Formula & Case & Method & Remark & ¹⁷O quadrupolar coupling constant C_Q [MHz] & EFG asymmetry parameter η \\
\hline
a-InGaZnO (In:Ga:Zn = 3:1:2) & O atom (bonded to 4 In; 3.95 Å from the defect) at interstitial H (charge -1; as H on metal; nearest metals Zn at 1.7 Å, In at 1.8 Å, In at 2.8 Å, In at 2.8 Å and Ga at 3.4 Å) & r2SCAN & such values missed their lab check; a learned potential made the glass; usually not the lowest form at this charge & 3.52 & 0.31 \\
melt-quenched amorphous InGaZnO$_4$ (quench rate 3 K/ps) & O atom (neighbours Ga at 1.82 Å (which has 4 O), Ga at 1.88 Å (4 O), In at 2.22 Å (6 O); 1.54 Å from the defect) at an O vacancy with one H 4.4 Å away (charge +1; as H on metal; the missing O was bonded to 2 Ga and 1 Zn; the metals nearest to the vacant site are Ga at 1.8 Å, Ga at 2.0 Å, Zn at 2.7 Å, Zn at 2.9 Å and Zn at 3.2 Å) & LAK on r²SCAN geometries & such values missed their lab check; a learned potential made the glass & 3.33 & 0.45 \\